DFT results

Task: estimate the optPBE-vdW result for Mo5Pd intermetallic in Cmmm, No. 65 (with the lattice vectors of Nb5Pd).
Answer: calculated bandgap 0.00 eV

Task: estimate the HSE06+D3(BJ) result for C10Cl8 in P21/c, No. 14.
Answer: calculated bandgap 2.97 eV